chalcopyrite CuBSe2 (I-42d), +3% uniaxial strain along [110]
functional: MS-PBEl
theoretical E_gap: 1.5 eV